First-principles data

compound, symmetry, method, remark, InYAl2N4–ScYAl2N4 mixing energy (P3m1 endmembers as reference) [meV atom⁻¹]
Al6Y3InSc2N12, P31m, SCAN, doubtful: it includes the strain energy of another functional's geometry, 3.005